LDA on r2SCAN+rVV10 geometries run on TiN/o-Hf0.5Zr0.5O2/TiN stack in short circuit ((001)-oriented Pca2_1 film, Ti-terminated (111) electrodes), 8 cation planes thick, ordered alloy, rock-salt TiN strained to fit the film, abrupt single-domain model, polarization counted from cubic fluorite, with Ta in place of the metal of the electrode's first plane at its top interface, polarized away from the top interface (remark: the same calculation in HSE06 missed its lab check; the film became distorted at an interface) finished: Φ_n (P pointing away from the interface) = 0.79 eV, conduction-band offset from the electrode Fermi level (P toward the interface) = 0.30 eV, hole Schottky barrier height with polarization pointing away from the interface = 3.17 eV, hole barrier height for polarization directed toward the interface = 3.66 eV